With r²SCAN, we obtain for Fe20Ga3B6 in Fm-3m, #225 a calculated density of 7.48 g/cc, a decomposition energy (negative if stable) of 53 meV per atom, an energy of cohesion of 4.94 eV per atom and a total DOS at the Fermi energy of 0.44 per eV per atom.

Calculations on Cd7S6Cl2 in P-4m2, #115 with r2SCAN+rVV10 yield a formation energy of -0.9 eV per atom.